DFT results

Q: What does AM05 give for Ni<sub>Rh</sub> in RhMn<sub>4</sub>Ta [F-43m] (1 out of 4) (remark: doubtful: it includes the strain energy of another functional's geometry)?
A: The substitutional energy is 0.69 eV.

Task: estimate the SCAN+rVV10 result for Ge<sub>Al</sub> in Al<sub>3</sub>VZr<sub>2</sub> [R-3m] (1 out of 12) (remark: doubtful: it includes the strain energy of another functional's geometry).
Answer: substitutional energy -0.46 eV

Q: What does DFT (PBEsol) give for Bi<sub>Sb</sub> in Y<sub>8</sub>Sb<sub>3</sub>PTe<sub>4</sub> [R-3m] (1 out of 6)?
A: The substitutional energy is 0.63 eV.

Task: estimate the DFT (r2SCAN) result for As<sub>N</sub> (site 5 of 6) in Al<sub>3</sub>GaSc<sub>2</sub>N<sub>6</sub> [P3m1] (1 out of 24) (remark: doubtful: it includes the strain energy of another functional's geometry).
Answer: substitutional energy 6.43 eV